Computed values

Within r²SCAN+U, MnFeF₈ (Imm2, #44) is found to have an energy advantage of parallel spin alignment over the best alternative arrangement of -12 meV per magnetic atom.

Within r²SCAN+U, K4ScCr2F12 (Imma) is found to have a mean atomic volume of 15.1 Å3/atom.